Simulation summary

DD-RSH-CAM predicts that interstitial Mo in ScAl7N8 (space group Cm) (an ordered alloy) has a distance from the Mo atom to its nearest neighbour, N (charge -3) of 2.15 Å.